Calculated properties

Task: estimate the LDA on r²SCAN+rVV10 geometries result for an isolated slab with 6 metal-atom layers built from bulk P21/c Hf0.5Zr0.5O2 in the (001) orientation (Hf and Zr in alternate planes, 2×1 cell, bare, doped with 2 N for O and 1 O vacancy per 53 Å² cell, dopants in the middle layers) (remark: not checked against measurements; the doped film is only metastable).
Answer: dopant solution energy referenced to NH3 (taken up) and H2O (released) 3.148 eV per N